Simulation summary

Calculations on C₅H₁₀N₇NaO₂(101) surface [P1̄] (top layer H₂O, then N, from the bulk band edges) with hybrid DFT (HSE06) yield an ionization energy of 7.7 eV.

Calculations on half-Heusler BiDyNi(111) surface (top layer Dy, then Ni, from the bulk band edges) with DFT (r2SCAN) (remark: 4f levels left out) yield an ionization energy of 3.0 eV.